- 2H-WSe2, interstitial hydrogen atom, 2H phase, experimental lattice parameters, charge state +1, D3h symmetry: RPBE interatomic distance d_H–W from the defect H, averaged over 3 adjacent W atoms 1.915 Å
- 2H-WS2 (P63/mmc), vacancy of S next to interstitial H, 2H polytype, at the measured lattice, charge +1, C3v symmetry: HSE06 interatomic distance d_H–W from the defect H, averaged over 3 adjacent W atoms 2.046 Å